Relaxed structures from a DFT study of these cases:
- a Ga dangling bond (backed by three N) with added F near the interface of Si3N4 on the polar faces of Al0.25Ga0.75N
- a Ga dangling bond (backed by three N) near the interface of Si3N4 on the polar faces of Al0.25Ga0.75N

They can include metastable forms and reference structures, such as a clean host or a free molecule. Learned potentials proposed many of the starting structures, and made any amorphous part.

A periodic cell (Al20FGa55H20N146Si50, charge +1, net moment 1 μB), relaxed in r2SCAN:
292
Lattice="11.4786 0 0 -0.4415 11.4701 0 -0.3003 -0.2072 23.7841" pbc="T T T"
H 7.232 10.355 0.019
N 10.196 1.205 0.469
N 0.048 6.635 0.534
N 9.178 4.414 0.68
N 6.987 1.993 0.78
N 3.83 2.718 0.834
N 0.751 3.523 0.831
N 6.089 5.04 0.768
N 2.123 8.909 0.832
N 10.56 9.689 0.811
N 4.305 11.088 0.773
N 1.633 0.425 0.938
N 3.1 5.814 0.94
N 8.303 7.38 0.912
N 5.24 8.053 0.9
N 7.461 10.437 1
Ga 8.738 2.507 1.235
Ga 10.139 7.867 1.32
Al 9.244 10.976 1.302
Ga 6.532 0.294 1.426
Ga 3.356 0.899 1.434
Al 0.402 1.685 1.351
Ga 5.685 3.201 1.394
Ga 2.578 4.105 1.448
Ga 10.956 4.879 1.393
Ga 7.837 5.583 1.438
Al 4.761 6.283 1.442
Ga 1.792 7.06 1.367
Al 0.835 10.197 1.403
Ga 6.984 8.644 1.53
Ga 3.899 9.34 1.488
N 8.784 2.531 3.245
N 9.219 10.952 3.221
N 0.35 1.769 3.265
N 10.96 4.862 3.304
N 10.097 7.859 3.282
N 0.852 10.092 3.316
N 6.519 0.224 3.37
N 3.482 0.969 3.381
N 5.654 3.339 3.352
N 2.568 4.072 3.397
N 7.82 5.565 3.361
N 4.817 6.349 3.364
N 1.728 7.13 3.362
N 6.941 8.631 3.439
N 3.889 9.338 3.413
Ga 1.675 0.46 3.91
Ga 10.088 1.256 3.93
Ga 6.992 2.032 3.919
Ga 9.196 4.303 3.938
Al 3.034 5.848 3.908
Ga 10.538 9.666 3.918
Ga 3.895 2.77 3.977
Ga 0.796 3.534 3.953
Al 6.08 5.077 3.961
Ga -0.04 6.627 3.98
Ga 8.325 7.363 3.962
Al 5.21 8.098 4.002
Al 2.128 8.874 3.985
Ga 7.449 10.45 3.957
Ga 4.335 11.159 4.024
N 6.095 5.072 5.847
N 2.984 5.871 5.836
N 1.679 0.482 5.888
N 10.084 1.247 5.886
N 6.979 1.981 5.892
N 3.883 2.773 5.926
N 0.759 3.567 5.911
N 9.241 4.324 5.89
N -0.044 6.584 5.935
N 8.324 7.39 5.902
N 5.181 8.157 5.884
N 2.151 8.876 5.889
N 10.522 9.678 5.874
N 7.412 10.479 5.911
N 4.357 11.152 5.979
Al 6.538 0.236 6.512
Ga 3.44 0.983 6.545
Ga 0.368 1.761 6.541
Ga 8.752 2.523 6.496
Ga 5.664 3.286 6.508
Ga 2.553 4.08 6.494
Al 10.968 4.829 6.508
Ga 7.865 5.587 6.474
Ga 4.759 6.35 6.496
Al 1.707 7.121 6.478
Ga 10.1 7.901 6.519
Ga 6.965 8.672 6.495
Al 3.879 9.389 6.51
Ga 0.816 10.165 6.536
Ga 9.196 10.94 6.537
N 6.524 0.243 8.418
N 8.746 2.53 8.442
N 10.973 4.825 8.41
N 7.816 5.595 8.41
N 1.71 7.128 8.374
N 6.927 8.663 8.446
N 3.901 9.358 8.405
N 3.405 1.024 8.524
N 0.394 1.73 8.52
N 5.626 3.322 8.47
N 2.587 4.044 8.46
N 4.803 6.355 8.458
N 10.089 7.946 8.465
N 0.825 10.215 8.516
N 9.189 10.946 8.498
Al 3.885 2.799 9.031
Ga 9.174 4.343 9.003
Al 6.094 5.084 9.006
Ga -0.056 6.641 9.009
Ga 8.298 7.398 9
Al 5.204 8.126 9.018
Ga 4.31 11.153 9.036
Al 1.684 0.478 9.137
Ga 10.067 1.265 9.108
Ga 6.971 2.021 9.065
Ga 0.819 3.548 9.103
Ga 3.004 5.847 9.067
Ga 2.135 8.887 9.105
Ga 7.405 10.445 9.091
Ga 10.536 9.726 9.184
N 3.89 2.812 10.93
N 9.16 4.349 10.93
N 6.111 5.082 10.893
N -0.036 6.688 10.938
N 8.324 7.432 10.914
N 5.185 8.134 10.91
N 7.021 2.014 11.036
N 2.945 5.864 11.034
N 4.258 11.076 10.995
N 1.657 0.484 11.082
N 10.049 1.331 11.065
N 0.794 3.535 11.12
N 2.158 8.833 11.086
N 7.389 10.464 11.069
N 10.531 9.801 11.216
Ga 3.461 1.003 11.485
Ga 5.671 3.307 11.506
Ga 10.926 4.914 11.478
Ga 4.764 6.327 11.536
Ga 6.433 0.223 11.645
Al 8.761 2.616 11.571
Ga 7.84 5.673 11.556
Ga 10.075 7.946 11.59
Ga 6.959 8.64 11.564
Al 3.904 9.302 11.614
Al 0.329 1.749 11.65
Ga 2.595 4.066 11.702
Al 1.65 7.095 11.667
Ga 9.091 11.068 11.774
Ga 0.916 10.14 11.871
H 0.246 1.602 13.239
F 3.794 1.361 13.288
N 8.908 2.993 13.38
N 10.711 5.266 13.401
N 4.93 6.187 13.445
N 6.955 8.322 13.448
N 5.995 0.189 13.491
N 5.667 3.347 13.523
N 8.014 5.815 13.485
N 9.968 7.862 13.488
N 1.397 7.111 13.577
N 4.045 8.751 13.567
H 6.635 3.64 13.695
N 2.998 4.213 13.657
H -0.139 4.556 13.774
N 1.547 9.82 13.816
N 8.911 0.07 13.864
Si 9.091 4.615 13.918
Si 8.367 7.457 13.999
Si 5.468 7.676 14.046
H 4.216 9.682 13.988
Si -0.254 6.882 14.109
H 0.47 2.756 14.232
Si 4.613 4.69 14.157
Si 5.52 1.686 14.31
Si 2.385 8.359 14.332
H 9.202 11.023 14.391
Si 8.794 1.787 14.586
Si 6.819 11.33 14.59
N 0.514 3.517 14.936
Si 1.917 4.399 14.873
Si 0.936 10.648 15.114
N 7.185 1.542 15.177
N 1.593 0.869 15.375
N 4.322 2.125 15.545
N 10.712 10.701 15.525
N 9.178 4.376 15.59
N 10.126 1.892 15.745
N 8.467 7.871 15.71
N 5.695 7.642 15.755
N 6.556 10.195 15.827
N 4.746 4.701 15.873
N -0.385 6.805 15.865
Si 10.586 3.518 16.015
N 2.836 8.072 16.016
N 4.389 -0.13 16.141
Si -0.072 0.85 16.133
Si 3.128 1.039 16.177
H 8.996 5.157 16.207
N 1.981 5.352 16.251
Si 7.038 8.599 16.295
Si 4.807 3.196 16.81
Si 9.799 7.601 16.759
Si 4.381 7.827 16.782
N 1.314 10.035 16.761
H 6.59 1.95 16.993
Si 3.533 5.251 17.003
Si 0.483 5.795 17.035
Si 5.285 10.696 16.984
Si -0.344 10.216 17.144
N -0.385 4.229 17.453
Si 2.533 9.148 17.473
N 4.314 9.367 17.599
N 2.543 1.418 17.729
N 5.961 2.355 17.701
H 6.83 6.017 17.699
N 3.554 3.802 17.844
N 10.319 8.93 17.788
N -0.13 0.332 17.859
N 9.411 6.435 17.947
N 4.103 6.551 17.924
H 1.869 0.719 18.019
N 7.118 8.733 18.017
N 6.911 0.043 18.109
H 8.771 2.136 18.478
N 0.608 6.757 18.455
Si 7.945 5.972 18.658
Si 2.7 2.7 18.784
Si 7.436 10.299 18.785
Si 10.077 3.877 18.914
N 9.661 2.197 18.969
Si 6.027 1.245 19.085
N 8.374 4.41 19.205
Si 10.574 6.505 19.242
N 2.103 8.824 19.202
Si 10.382 0.681 19.287
N 9.024 10.652 19.389
Si 10.154 9.288 19.508
Si 6.509 8.08 19.581
Si 4.296 6.226 19.67
N 5.021 -0.076 19.83
N 1.328 3.022 19.806
Si 1.623 7.248 19.808
N 10.951 4.965 19.928
N 3.843 2.296 19.967
N 5.433 4.849 19.998
N 2.573 5.81 20.091
N 7.518 6.83 20.114
N 4.9 7.865 20.125
N 9.916 7.767 20.179
N 6.667 9.693 20.201
N 2.166 0.314 20.335
N 6.443 2.441 20.333
Si 7.132 4.026 20.314
Si 1.74 10.056 20.434
Si 1.145 4.635 20.47
N 0.001 9.877 20.478
Si 3.796 0.733 20.64
Si 4.928 3.331 20.646
Si 4.801 9.712 20.668
Si 1.15 1.586 20.899
N 11.007 0.937 20.994
H -0.365 10.691 20.988
Si 8.714 7.357 21.335
N 0.733 7.345 21.415
H 0.211 8.223 21.381
N 3.156 9.868 21.527
Si 7.28 10.061 21.797
N 8.383 0.259 22.007
N 7.353 4.344 22.045
N 0.789 4.815 22.18
N 9.569 6.016 22.211
N 8.23 8.72 22.202
H 7.571 0.815 22.303
N 4.079 0.939 22.323
N 4.51 3.645 22.281
N 5.543 10.127 22.272
Si 9.813 1.25 22.376
N 1.676 2.288 22.387
N 10.108 3.031 22.371
H 5.455 6.138 22.378
Si -0.145 6.23 22.504
Si 8.964 4.404 22.693
Si 5.764 4.759 22.803
Si 4.062 10.827 22.811
Si 3.426 2.407 22.9
Si 0.374 3.339 22.892
H 1.9 8.683 23.595
H 10.205 9.456 23.571
H 7.946 7.343 23.685
H 4.968 7.906 23.664

A periodic cell (Al20FGa55H20N146Si50, charge +2), relaxed in HSE06:
292
Lattice="11.4786 0 0 -0.4415 11.4701 0 -0.3003 -0.2072 23.7841" pbc="T T T"
H 7.3 10.334 0.022
N 10.199 1.202 0.477
N 0.042 6.638 0.527
N 9.174 4.413 0.675
N 6.993 1.988 0.804
N 3.835 2.717 0.834
N 0.75 3.527 0.839
N 6.087 5.032 0.761
N 2.129 8.909 0.85
N 10.569 9.69 0.831
N 4.309 11.083 0.773
N 8.308 7.382 0.916
N 5.248 8.051 0.916
N 1.642 0.424 0.966
N 3.102 5.813 0.964
N 7.475 10.43 1.01
Ga 8.745 2.506 1.244
Ga 10.143 7.867 1.328
Al 9.256 10.975 1.322
Ga 6.542 0.283 1.426
Ga 3.368 0.898 1.443
Al 0.409 1.684 1.36
Ga 5.689 3.198 1.399
Ga 10.953 4.881 1.389
Ga 7.835 5.584 1.433
Ga 1.791 7.06 1.369
Al 0.844 10.197 1.429
Ga 2.582 4.101 1.455
Al 4.765 6.28 1.451
Ga 6.991 8.64 1.544
Ga 3.906 9.336 1.5
N 9.233 10.95 3.239
N 0.365 1.768 3.278
N 8.799 2.53 3.254
N 10.971 4.862 3.303
N 10.109 7.855 3.291
N 0.869 10.09 3.339
N 6.533 0.219 3.377
N 3.503 0.968 3.391
N 5.666 3.336 3.361
N 2.583 4.066 3.406
N 7.832 5.563 3.36
N 4.833 6.347 3.374
N 1.74 7.129 3.369
N 3.907 9.338 3.427
N 6.955 8.629 3.454
Ga 1.696 0.461 3.913
Ga 10.104 1.255 3.934
Ga 7.006 2.029 3.918
Ga 9.209 4.305 3.938
Al 3.049 5.845 3.908
Ga 10.553 9.66 3.924
Ga 3.909 2.768 3.987
Ga 0.809 3.537 3.952
Al 6.095 5.075 3.965
Ga -0.025 6.624 3.981
Ga 8.337 7.358 3.967
Al 5.224 8.095 4.014
Al 2.149 8.868 3.995
Ga 7.461 10.448 3.965
Ga 4.353 11.157 4.036
N 3.01 5.864 5.844
N 1.712 0.48 5.903
N 10.107 1.244 5.893
N 7 1.982 5.901
N 3.904 2.765 5.942
N 0.784 3.565 5.912
N 9.262 4.326 5.895
N 6.116 5.069 5.855
N -0.019 6.582 5.937
N 8.343 7.385 5.91
N 5.203 8.154 5.901
N 2.182 8.872 5.903
N 10.545 9.67 5.88
N 7.433 10.476 5.924
N 4.383 11.152 6.001
Al 6.565 0.238 6.519
Ga 0.395 1.761 6.53
Ga 8.777 2.525 6.489
Ga 5.682 3.287 6.507
Ga 2.576 4.076 6.5
Al 10.996 4.826 6.504
Ga 7.883 5.584 6.479
Ga 4.782 6.344 6.502
Al 1.733 7.114 6.478
Ga 10.123 7.891 6.517
Ga 6.987 8.667 6.498
Al 3.908 9.388 6.523
Ga 0.842 10.159 6.526
Ga 9.221 10.933 6.53
Ga 3.47 0.98 6.563
N 6.563 0.253 8.443
N 8.778 2.536 8.441
N 11.012 4.818 8.405
N 7.838 5.589 8.423
N 1.742 7.125 8.377
N 3.942 9.367 8.435
N 0.429 1.726 8.511
N 5.646 3.325 8.475
N 2.62 4.036 8.472
N 4.835 6.349 8.473
N 10.117 7.929 8.466
N 6.957 8.661 8.457
N 0.857 10.203 8.507
N 9.223 10.932 8.497
N 3.452 1.013 8.581
Ga 6.999 2.053 9.046
Ga 9.218 4.353 8.991
Al 6.12 5.073 9.029
Ga -0.024 6.628 9.006
Ga 8.327 7.39 9.002
Al 5.239 8.115 9.025
Al 1.702 0.463 9.115
Ga 10.101 1.259 9.071
Al 3.92 2.812 9.06
Ga 0.853 3.54 9.104
Ga 3.032 5.843 9.071
Ga 2.166 8.881 9.098
Ga 7.441 10.437 9.077
Ga 4.373 11.147 9.058
Ga 10.575 9.702 9.162
N 9.217 4.369 10.917
N 6.136 5.049 10.931
N -0.001 6.672 10.937
N 8.351 7.428 10.92
N 5.223 8.125 10.923
N 10.08 1.313 11.023
N 7.063 2.073 11.024
N 3.925 2.806 10.987
N 2.974 5.866 11.028
N 1.69 0.46 11.064
N 0.83 3.513 11.116
N 2.205 8.843 11.078
N 7.429 10.467 11.08
N 4.369 11.098 11.12
N 10.584 9.767 11.194
Ga 3.479 0.995 11.37
Al 8.823 2.636 11.496
Ga 10.987 4.897 11.502
Ga 4.788 6.31 11.534
Ga 6.567 0.319 11.598
Al 0.356 1.731 11.62
Ga 5.69 3.299 11.62
Ga 7.877 5.66 11.554
Ga 10.113 7.916 11.597
Ga 6.992 8.629 11.561
Al 3.942 9.282 11.62
Al 1.68 7.098 11.662
Ga 9.174 11.028 11.691
Ga 2.597 4.093 11.762
Ga 0.951 10.122 11.868
H 0.227 1.467 13.195
N 8.99 2.958 13.304
F 3.785 1.131 13.391
N 10.806 5.203 13.437
N 4.993 6.163 13.438
N 8.078 5.789 13.475
N 1.392 7.158 13.535
N 9.997 7.823 13.492
N 6.981 8.339 13.467
N 2.955 4.276 13.645
N 4.058 8.735 13.576
N 6.361 0.621 13.65
N 5.507 3.212 13.719
N 9.039 -0.063 13.78
N 1.565 9.835 13.816
H -0.012 4.532 13.852
Si 9.159 4.58 13.894
H 6.482 3.344 13.99
Si 8.401 7.427 14.004
Si 5.485 7.652 14.047
Si -0.214 6.839 14.108
H 4.192 9.634 14.053
Si 4.544 4.719 14.191
H 0.456 2.608 14.285
Si 2.364 8.342 14.319
H 9.362 10.935 14.327
Si 8.923 1.685 14.396
Si 4.983 1.536 14.479
Si 7.02 11.082 14.555
N 7.213 1.337 14.864
N 0.564 3.34 14.995
Si 2.185 3.872 15.092
Si 0.874 10.591 15.112
N 1.485 0.798 15.391
N 10.649 10.626 15.531
N 3.511 2.59 15.597
N 9.192 4.299 15.555
N 10.053 1.809 15.698
N 8.459 7.849 15.714
N 4.573 0.36 15.805
N 5.671 7.634 15.758
N 6.529 10.136 15.802
N 4.664 4.808 15.925
N -0.39 6.767 15.856
Si 10.595 3.434 15.993
N 2.786 8.027 16.003
Si -0.146 0.786 16.128
Si 2.958 1.102 16.218
H 9.031 5.084 16.172
N 1.935 5.197 16.234
Si 7.023 8.535 16.321
Si 9.809 7.565 16.749
N 1.277 10.026 16.749
Si 4.559 3.324 16.831
Si 4.348 7.897 16.755
Si 5.217 10.826 16.818
H 6.442 2.031 16.94
Si 3.419 5.366 17.049
Si 0.475 5.713 16.996
Si -0.378 10.189 17.159
N 11.049 4.171 17.442
N 4.22 9.528 17.402
Si 2.482 9.135 17.457
N 5.697 2.331 17.56
H 6.814 6.039 17.689
N -0.171 0.318 17.848
N 2.493 1.377 17.806
N 10.294 8.901 17.788
N 9.402 6.408 17.931
N 4.033 6.667 17.947
N 6.814 0.098 18.016
N 3.477 3.946 17.998
N 7.071 8.752 18.015
H 1.812 0.714 18.152
N 0.602 6.721 18.417
Si 7.932 5.981 18.648
Si 7.35 10.348 18.737
Si 2.668 2.722 18.823
Si 10.049 3.872 18.888
Si 5.875 1.27 19.023
N 9.635 2.197 18.966
H 8.63 2.175 19.083
N 8.353 4.421 19.202
Si 10.569 6.494 19.222
N 2.087 8.826 19.181
Si 10.348 0.673 19.287
N 8.962 10.662 19.344
Si 10.094 9.281 19.491
Si 6.492 8.106 19.584
Si 4.263 6.261 19.68
N 4.97 -0.091 19.804
Si 1.593 7.242 19.779
N 3.871 2.253 19.925
N 1.319 3.02 19.852
N 10.934 4.957 19.91
N 5.41 4.882 20.008
N 2.555 5.835 20.111
N 7.492 6.841 20.098
N 4.882 7.905 20.118
N 6.422 2.474 20.215
N 9.887 7.755 20.159
N 6.628 9.739 20.173
Si 7.097 4.068 20.299
N 2.127 0.311 20.357
N -0.04 9.883 20.426
Si 1.705 10.052 20.423
Si 1.117 4.647 20.477
Si 4.907 3.342 20.617
Si 3.763 0.704 20.654
Si 4.772 9.722 20.659
Si 1.117 1.581 20.927
N 10.98 0.911 21.009
H -0.399 10.689 20.953
Si 8.69 7.356 21.32
H 0.145 8.203 21.329
N 0.689 7.344 21.379
N 3.131 9.886 21.512
Si 7.255 10.078 21.773
N 8.368 0.265 22.019
N 7.336 4.326 22.032
N 0.765 4.819 22.182
N 9.544 6.016 22.204
N 8.194 8.727 22.165
H 7.562 0.814 22.334
N 4.062 0.935 22.324
N 4.501 3.627 22.259
N 5.521 10.136 22.253
Si 9.805 1.242 22.395
N 1.661 2.284 22.405
N 10.101 3.023 22.38
H 5.435 6.126 22.376
Si -0.172 6.231 22.494
Si 8.952 4.397 22.687
Si 5.75 4.746 22.794
Si 4.048 10.825 22.811
Si 3.415 2.402 22.903
Si 0.36 3.341 22.901
H 1.898 8.697 23.614
H 10.232 9.47 23.592
H 7.952 7.345 23.691
H 4.977 7.899 23.681

A periodic cell (Al20FGa55H20N146Si50, charge +1, net moment 1 μB), relaxed in HSE06:
292
Lattice="11.4786 0 0 -0.4415 11.4701 0 -0.3003 -0.2072 23.7841" pbc="T T T"
H 7.297 10.327 0.019
N 10.199 1.208 0.472
N 0.04 6.64 0.53
N 9.175 4.416 0.675
N 6.993 1.988 0.802
N 3.833 2.721 0.831
N 0.752 3.53 0.835
N 6.089 5.034 0.761
N 2.126 8.908 0.845
N 10.566 9.69 0.825
N 4.307 11.084 0.77
N 8.307 7.381 0.915
N 5.246 8.05 0.913
N 1.64 0.424 0.96
N 3.101 5.813 0.964
N 7.473 10.429 1.006
Ga 8.746 2.506 1.239
Ga 10.142 7.866 1.327
Al 9.254 10.977 1.315
Ga 6.54 0.282 1.421
Ga 3.366 0.901 1.435
Al 0.408 1.686 1.353
Ga 5.689 3.199 1.394
Ga 10.953 4.881 1.389
Ga 7.835 5.582 1.435
Al 4.765 6.277 1.45
Ga 1.789 7.059 1.368
Al 0.842 10.197 1.422
Ga 2.58 4.101 1.454
Ga 6.99 8.639 1.541
Ga 3.903 9.337 1.494
N 8.797 2.524 3.25
N 9.232 10.945 3.233
N 0.363 1.764 3.272
N 10.968 4.856 3.303
N 10.107 7.849 3.289
N 0.866 10.085 3.331
N 6.531 0.213 3.372
N 3.499 0.963 3.385
N 5.665 3.33 3.356
N 2.58 4.061 3.403
N 7.83 5.556 3.36
N 4.831 6.338 3.371
N 1.737 7.122 3.368
N 6.953 8.622 3.45
N 3.902 9.331 3.421
Ga 1.692 0.455 3.91
Ga 10.102 1.25 3.932
Ga 7.003 2.022 3.917
Ga 9.207 4.297 3.941
Al 3.046 5.838 3.909
Ga 10.551 9.654 3.922
Ga 3.907 2.763 3.984
Ga 0.806 3.531 3.955
Al 6.093 5.066 3.966
Ga -0.029 6.617 3.984
Ga 8.336 7.35 3.968
Al 5.221 8.087 4.009
Al 2.144 8.861 3.992
Ga 7.459 10.442 3.962
Ga 4.35 11.151 4.032
N 3.005 5.852 5.843
N 1.704 0.47 5.894
N 10.104 1.235 5.889
N 6.996 1.968 5.897
N 3.9 2.757 5.933
N 0.781 3.553 5.914
N 9.259 4.311 5.894
N 6.114 5.054 5.854
N -0.025 6.568 5.937
N 8.342 7.369 5.908
N 5.199 8.138 5.892
N 2.172 8.86 5.897
N 10.542 9.658 5.876
N 7.43 10.463 5.918
N 4.376 11.139 5.992
Al 6.559 0.223 6.519
Ga 0.391 1.749 6.54
Ga 8.771 2.51 6.496
Ga 5.677 3.271 6.514
Ga 2.573 4.063 6.507
Al 10.99 4.812 6.511
Ga 7.881 5.568 6.485
Ga 4.779 6.328 6.504
Al 1.728 7.101 6.481
Ga 10.12 7.88 6.521
Ga 6.983 8.651 6.493
Al 3.901 9.371 6.514
Ga 0.838 10.151 6.532
Ga 9.22 10.924 6.529
Ga 3.461 0.972 6.558
N 6.554 0.227 8.434
N 8.77 2.514 8.443
N 11.003 4.799 8.411
N 7.835 5.564 8.424
N 1.735 7.105 8.376
N 6.953 8.634 8.443
N 3.932 9.336 8.414
N 0.423 1.711 8.518
N 5.641 3.3 8.478
N 2.617 4.019 8.475
N 4.832 6.325 8.469
N 10.114 7.917 8.467
N 0.853 10.194 8.511
N 9.225 10.921 8.487
N 3.438 1.006 8.552
Ga 9.21 4.325 9.01
Al 6.117 5.048 9.037
Ga -0.031 6.611 9.014
Ga 8.323 7.367 9.004
Al 5.233 8.094 9.02
Ga 4.341 11.127 9.035
Al 1.706 0.455 9.133
Ga 10.095 1.243 9.088
Ga 6.993 2.022 9.061
Al 3.913 2.787 9.075
Ga 0.85 3.526 9.118
Ga 3.028 5.826 9.08
Ga 2.159 8.863 9.099
Ga 7.445 10.41 9.064
Ga 10.568 9.694 9.175
N 9.206 4.33 10.935
N 6.135 5.016 10.935
N -0.01 6.651 10.941
N 8.35 7.394 10.916
N 5.219 8.095 10.912
N 10.077 1.299 11.038
N 7.051 2.012 11.036
N 3.921 2.783 10.997
N 2.971 5.848 11.032
N 7.448 10.418 11.039
N 4.309 11.052 11.029
N 1.693 0.454 11.083
N 0.827 3.503 11.122
N 2.187 8.817 11.073
N 10.573 9.759 11.202
Ga 3.487 0.975 11.45
Ga 6.527 0.211 11.534
Al 8.804 2.598 11.542
Ga 10.976 4.877 11.516
Ga 4.788 6.28 11.549
Al 0.354 1.722 11.638
Ga 5.693 3.26 11.635
Ga 7.871 5.633 11.568
Ga 10.105 7.903 11.597
Ga 6.99 8.599 11.557
Al 3.93 9.254 11.601
Al 1.673 7.078 11.669
Ga 9.155 11.025 11.729
Ga 2.598 4.077 11.786
Ga 0.947 10.109 11.874
H 0.236 1.491 13.213
N 8.959 2.951 13.349
N 6.215 0.175 13.414
F 3.902 1.209 13.42
N 10.798 5.202 13.446
N 5.003 6.121 13.448
N 6.975 8.296 13.45
N 8.076 5.777 13.484
N 1.384 7.162 13.54
N 9.987 7.819 13.49
N 4.054 8.704 13.555
N 5.566 3.171 13.731
N 2.945 4.283 13.66
N 9.034 -0.011 13.813
N 1.57 9.84 13.815
H -0.019 4.536 13.871
Si 9.153 4.574 13.915
H 6.53 3.395 13.986
Si 8.392 7.419 14.003
Si 5.486 7.623 14.041
H 4.224 9.615 14
Si -0.222 6.843 14.112
Si 4.544 4.673 14.212
H 0.448 2.641 14.306
Si 2.369 8.346 14.316
Si 5.351 1.371 14.384
H 9.348 10.98 14.359
Si 8.884 1.72 14.503
Si 6.984 11.17 14.524
N 0.548 3.382 15.008
N 7.233 1.383 15.06
Si 2.171 3.901 15.126
Si 0.888 10.607 15.113
N 1.509 0.81 15.382
N 10.664 10.652 15.531
N 9.19 4.31 15.579
N 10.081 1.835 15.749
N 3.377 2.727 15.702
N 8.455 7.86 15.71
N 4.632 0.443 15.777
N 5.677 7.659 15.751
N 6.558 10.174 15.789
N 4.682 4.842 15.944
N -0.397 6.789 15.861
Si 10.604 3.461 16.02
N 2.798 8.05 16.001
Si -0.111 0.808 16.139
Si 2.995 1.176 16.168
H 9.017 5.097 16.189
N 1.933 5.25 16.249
Si 7.025 8.58 16.3
Si 9.799 7.585 16.748
Si 4.36 7.929 16.748
N 1.276 10.027 16.747
Si 4.522 3.353 16.841
Si 5.242 10.865 16.793
H 6.394 2.056 16.928
Si 0.478 5.751 17.004
Si 3.422 5.4 17.057
Si -0.375 10.202 17.154
N 4.229 9.571 17.383
N 11.053 4.214 17.46
Si 2.495 9.161 17.451
N 5.67 2.36 17.574
H 6.806 6.058 17.693
N 2.56 1.367 17.799
N 10.288 8.919 17.787
N -0.158 0.322 17.856
N 9.396 6.433 17.939
N 6.83 0.131 18.021
N 4.039 6.707 17.951
N 7.071 8.777 18.006
N 3.483 4.009 18.055
H 1.989 0.641 18.204
N 0.597 6.751 18.432
Si 7.925 5.999 18.649
H 8.681 2.164 18.675
Si 7.357 10.37 18.732
Si 2.667 2.74 18.806
Si 10.053 3.897 18.904
Si 5.883 1.29 19.016
N 9.647 2.218 18.975
N 8.349 4.436 19.198
Si 10.563 6.519 19.226
N 2.098 8.849 19.183
Si 10.356 0.691 19.28
N 8.966 10.681 19.348
Si 10.097 9.303 19.488
Si 6.494 8.13 19.573
Si 4.265 6.284 19.674
N 4.972 -0.064 19.806
N 1.302 3.037 19.834
Si 1.594 7.269 19.785
N 10.93 4.984 19.926
N 3.83 2.29 19.962
N 5.416 4.911 20.023
N 2.555 5.866 20.122
N 7.491 6.866 20.098
N 4.887 7.931 20.118
N 6.399 2.493 20.22
N 9.888 7.779 20.166
N 6.632 9.761 20.169
Si 7.099 4.067 20.296
N 2.132 0.325 20.36
N -0.035 9.898 20.431
Si 1.71 10.069 20.424
Si 1.121 4.665 20.471
Si 4.893 3.371 20.613
Si 3.766 0.732 20.655
Si 4.776 9.743 20.654
Si 1.122 1.603 20.912
N 10.985 0.936 21
H -0.392 10.708 20.951
Si 8.686 7.378 21.319
H 0.141 8.225 21.342
N 0.688 7.367 21.392
N 3.134 9.896 21.516
Si 7.256 10.097 21.768
N 8.37 0.281 22.019
N 7.342 4.332 22.032
N 0.768 4.834 22.182
N 9.541 6.034 22.209
N 8.193 8.746 22.171
H 7.565 0.83 22.335
N 4.064 0.946 22.329
N 4.503 3.647 22.265
N 5.525 10.153 22.252
Si 9.808 1.259 22.38
N 1.664 2.301 22.398
N 10.105 3.038 22.381
H 5.453 6.143 22.389
Si -0.173 6.244 22.492
Si 8.954 4.41 22.686
Si 5.757 4.756 22.791
Si 4.048 10.834 22.805
Si 3.418 2.417 22.896
Si 0.364 3.354 22.896
H 1.895 8.692 23.609
H 10.224 9.468 23.587
H 7.952 7.339 23.691
H 4.975 7.896 23.678
